[ωB97M-V//ωB97X-D3(BJ)] gas-phase reaction Mo(MeCp)(CO)(NO) + HOSiH2OSiH2OH → MoH(OSiH2OSiH2OH)(MeCp)(CO)(NO), second reactant: a molecular model of a pair of neighbouring silanols; surface modeled: silica (remark: not checked against measurements; a proton relay through the neighboring OH wasn't searched, and can be far lower): enthalpy of the singlet transition state relative to the separated reactants at 298 K = -38.2 kJ mol⁻¹
[RPBE] MnP-type NiSi, interstitial H atom (H_i), at the energy minimum of the migration path (remark: not checked against measurements): defect relaxation volume = 3.2 Å3
[PBEsol + Kubo-Greenwood] HfAl in Cmcm, randomly placed Al vacancies, 12% of Al sites, equivalent to 6.2 per 100 total lattice sites, no thermal vibrations, isotropic average (remark: not checked against measurements): residual (zero-temperature) resistivity = 99.9 μΩ·cm, residual resistivity per unit defect concentration = 16 μΩ cm per % of sites
[r2SCAN+rVV10//PBE0-D3(BJ)] gas-phase reaction Al(EtCp)I2 → AlHI2 + cyclo[C(CHCH3)CHCHCHCH] (remark: not checked against measurements): reaction enthalpy at 298 K = 195.4 kJ mol⁻¹
[ωB97M-V//ωB97X-D3(BJ)] breakup of the free negative ion GaFI2⁻ into GaI2⁻ and F fragments (remark: not checked against measurements): energy change on dissociation at 0 K = 3.87 eV
[optB88-vdW//rev-vdW-DF2] balanced reaction MoF6(g) + 3 HCHO(g) ⟶ Mo(s) + 6 HF(g) + 3 CO(g) (remark: this method missed its lab check, putting depositions too far uphill): reaction energy (electronic) = 2.98 eV, Gibbs free energy change at 200 °C for gaseous reactants and products each at 1 bar = -0.52 eV, Gibbs free energy change at 300 °C for gaseous reactants and products each at 1 bar = -1.22 eV, Gibbs free energy change at 400 °C for gaseous reactants and products each at 1 bar = -1.92 eV
[DD-r2SCAN] 3C-SiC, C-site vacancy next to a C-site vacancy (V_C–V_C), minimum-energy configuration at every charge state (remark: not checked against measurements): Ω_rel for q = +2 with EF at the valence-band maximum = -2.2 Å3, V_rel (q = +2, EF = CBM) = -2.8 Å3, minimum dE_f/dε over defect orientations for biaxial tensile strain in the (001) plane, q = +2, EF at the VBM = 11 meV/%, upper bound over defect orientations of the formation energy change per unit tensile biaxial strain in the (001) plane, charge +2, Fermi level at VBM = 106 meV/%, strain derivative of the defect formation energy for uniaxial stress along [110] (tensile strain positive), charge state +2, EF at the VBM, minimum over defect orientations = -122 meV/%, formation energy change per unit tensile strain under [110] uniaxial stress, highest value over orientations, q = +2, EF at the valence band maximum = 134 meV/%
[optB88-vdW//r2SCAN+rVV10] clean Cu(111), HfCl4 adsorbed on a full inhibitor layer of hexafluoroacetylacetone (enol) (bound by Hhfac → C5HO2F6* + ½ H2; 2.7 per nm²), 1.48 nm² surface unit cell (remark: not checked against measurements): energy of molecular adsorption, with negative values meaning bound = -0.51 eV
[a collision-limit estimate on PBE0-D3(BJ)] gas-phase reaction GaH2(SiH3) → GaH(SiH3) + H (remark: not checked against measurements): log10(k∞,max/s⁻¹) at 200 °C = -18.2, log10(k∞,max/s⁻¹) at 300 °C = -12.1, log10(k∞,max/s⁻¹) at 400 °C = -7.9
[r2SCAN on r2SCAN+rVV10 geometries] clean (10-10)-oriented AlN surface, Si atom (bonded to 2 H and 2 Cl) of intact adsorbed SiH2Cl2, at a coverage of 1.08/nm² (remark: at best metastable, as a reacted form is lower; less sure, as electrons probably drifted into a level that the hole pulls down): Bader charge on core-ionised Si, counting the hole's positive charge = 1.80 e, ΔN_Bader of the adsorbate (core-hole state minus ground state, overestimates charge transfer) = 0.31
[optB88-vdW//rev-vdW-DF2] reaction of adsorbed AlI with adsorbed H to give adsorbed Al and adsorbed HI on the Al/Sc-terminated (111) surface of Al3Sc (remark: this method puts whole depositions too far uphill): ΔE_rxn (species adsorbed separately) = 1.61 eV
[r²SCAN] amorphous In-Ga-Zn oxide (In:Ga:Zn = 2:1:3), In atom (with a share of the trapped electrons; neighbours O at 2.14, 2.21 and 2.30 Å; nearest metal Zn at 2.83 Å; 2.73 Å from the defect) at interstitial H (charge -1; as a hydroxyl; nearest metals Zn at 2.5 Å, Zn at 2.5 Å, Zn at 2.6 Å, In at 2.7 Å and In at 2.7 Å) (remark: such values missed their lab check, which had only other elements; a learned potential made the glass; metals trap two of the electrons, and in HSE06 such forms are almost never as stable as charge +1; includes a lasting rearrangement of the glass): ¹¹⁵In nuclear quadrupole coupling constant (C_Q) = -379 MHz, asymmetry parameter of the nuclear quadrupole interaction = 0.20